Computed values

[PBEsol on r²SCAN+rVV10 geometries] MFM capacitor at V = 0 (film: Pca21 ZrO₂ (001), both electrodes: Al (111)), 8 cation layers thick, fcc Al strained to match the film, abrupt interfaces, single domain, polarization referenced to cubic fluorite (remark: the same calculation in r2SCAN+rVV10 missed its lab check; the electrode is strained by up to 6.5%; includes any change in the interface's bonding): electron barrier with polarization pointing away from the electrode minus that with it pointing toward the electrode = -0.22 eV
[DFT (PBEsol)] bare hexagonal La₂O₃(0001), band of the antisymmetric N-C stretch of CH3 bonded to N (mixed with the rock of CH3 bonded to N; one mode per cell) at the reacting site after the step SiMe3(NMe2) → SiMe3* + NMe2*, 1.2 nm² per periodic cell (remark: not checked against measurements; the product may have lower forms): infrared intensity I⊥ (per cell, field perpendicular to the surface plane) = 4.8 km/mol